formula; symmetry; system; theory; remark; result
tetragonal FePtGa2; P4/mmm; cell parameters taken from FeNiGa2; LDA; -; net magnetic moment μ 0.00 Bohr magnetons per atom
monoclinic Y2TiMoCSi2; Cm; -; r²SCAN; -; "density 5.169 g cm⁻³; average nearest-neighbor distance 2.317 Å; a-axis length 11.13 Å; cell parameter along the b axis 3.863 Å; c 7.124 Å; β (conventional cell) 125.1 deg"
trigonal Ti3Ru4Ni2Al3; P-3m1; P-3m1 site ordering, fraction of unlike pairs = 33%; PBEsol+SOC; -; net magnetic moment μ 0.05 Bohr magnetons per atom
YNiAg; Pmma; -; r²SCAN; -; "density 7.106 g cm⁻³; average nearest-neighbor distance 2.614 Å; a-axis length 4.041 Å; cell parameter along the b axis 3.605 Å; c 8.196 Å; average nearest-neighbor distance at the 3-coordinate Ag site 2.661 Å"
rhombohedral MoRu; R-3m; cell parameters taken from MoAg; r²SCAN; -; "average nearest-neighbor distance 2.754 Å; average nearest-neighbor distance at the 12-coordinate Ru site 2.849 Å"
LiAlTe2; I-42d; -; MACE-MPA-0+D3(BJ) (machine-learned potential); -; atomic volume 28.9 Å³/atom
monoclinic benzene (C6H6); -; -3% biaxial strain parallel to (001); optB88-vdW; doubtful; directional harmonic mean hole mass ⟨1/mh*⟩⁻¹ 2.398 m0
tetragonal ordered Mg0.5Cd0.5Se; P4/mmm; -; SevenNet-0 (machine-learned potential); -; E_form -0.83 eV per atom